Simulation summary

Q: What does PET-OMAD-S (machine-learned potential) give for Cu2CdGeTe4 in No. 121?
A: The mean atomic volume is 28 Å³ per atom.

Q: What does LAK give for Au5Zn4Ge in No. 123?
A: The density of electronic states g(E) within roughly 0.2 eV on either side of the Fermi level is 0.206 states/eV per atom.

Task: estimate the PBEsol+SOC result for TiMnPtZn in No. 119.
Answer: density of electronic states g(E) within roughly 0.4 eV on either side of the Fermi level 0.969 states/eV per atom, max. atomic spin moment ms 2.624 μB and largest single-atom μ_orb (magnitude) 0.027 μB

Q: What does HSE06+BSE give for NaLaZr2O6 in No. 146 (remark: doubtful)?
A: The binding energy E_bind of the lowest momentum-direct exciton is 0.816 eV, the spectral position of the lowest-energy bright exciton is 4.888 eV and the refractive index at 589 nm including excitonic effects is 2.114.

Q: What does r²SCAN+rVV10 give for Pt3Ag5 in No. 65 (remark: doubtful)?
A: The density of electronic states g(E) within roughly 0.2 eV on either side of the Fermi level is 0.366 states/eV per atom.

Task: estimate the PBEsol+D3(BJ) result for MgHg2S3 in No. 164 (remark: doubtful: the average over energy may be far from the value at the Fermi level itself, and can even change the other way).
Answer: density of electronic states g(E) within roughly 0.2 eV on either side of the Fermi level 0.331 states/eV per atom

Task: estimate the HSE result for Tl4F3Br in No. 47.
Answer: density 7.303 g/cm3, nearest-neighbor distance averaged over all atoms 2.853 angstrom, a 4.107 angstrom, unit cell dimension b 6.228 angstrom, length of lattice vector c 8.485 angstrom and avg. 1NN shell distance (Tl site) 2.932 angstrom

Q: What does r²SCAN+rVV10 give for NiAs-type BaO in P63/mmc (-2.4% biaxial strain in the (11-20) plane, other dimensions held)?
A: The computed smallest direct gap is 2.812 eV.
In experiments on unstrained BaO (NaCl type, Fm-3m), the smallest direct gap is 3.98 eV (single crystal, 2 K, direct gap at X point).